First-principles data

Ba2CeInS5 (space group Cmc21)
functional: r2SCAN+rVV10
electron mass (along a): 0.23 m_e
electron mass (along c): 0.42 m_e
electron mass (along b): 0.82 m_e

CrV5 (space group Cmmm, orthorhombic)
functional: r²SCAN
mean interband ε2 from 800 to 2500 nm: 32